DFT results

A 2D slab of trigonal BiSbI₆ (#149) (thickness 1 layer) was studied in HSE06@PBE, where its IP equals 6.63 eV.
Within rev-vdW-DF2, a 2D slab of orthorhombic InI (#63) (3-layer slab) is found to have a calculated bandgap energy of 1.52 eV.
The (1 1 0) facet of orthorhombic TiTaSi₄ (#22) (6.2 Å thick film) was studied in DFT (PBEsol), where its surface formation energy equals 2.75 J/m2.
Within r2SCAN meta-GGA, a Si-on-As substitution in luzonite-type In₀.₂₅Ga₀.₇₅As (Si doping level: 6.25%) is found to have an a of 5.775 Å, a mean distance between the dopant and its 4 nearest neighbours of 2.433 Å and a change in cell volume per atom of -0.218 %.